DFT results

Within HISS, an O vacancy with added 2 F near the interface of amorphous SiO2 on amorphous InGaZnO4 (model 2) (1.8 Å into the amorphous SiO2 from interface 2) (remark: one site in one model; shallow levels aren't counted) is found to have a Fermi-level-independent charge state in the band gap of amorphous InGaZnO4 of 0.00 e.